Simulation summary

Within r2SCAN+rVV10, the (0 1 0) surface of Al2 In3 N1 P4 (Cm) (7.8 Å thick film) is found to have an ionization potential of 5.7 eV.
A (100)-oriented film of Ca1 Ga2 Ni2 (thickness ≈ 8 Å, Eu substituted for the outermost Ca) was studied in HSE06, where its calculated VBM–CBM gap equals 0.0 eV.